NiSi2 (Fm-3m), randomly placed Si vacancies, 12.1 per 100 lattice sites, or 18% of the Si sites, atoms at rest, averaged over directions | PBEsol + Kubo-Greenwood (remark: not checked against measurements; not fully relaxed) | residual resistivity ρ_0 120 uOhm cm | residual resistivity per unit defect concentration 9.9 μΩ cm per % of sites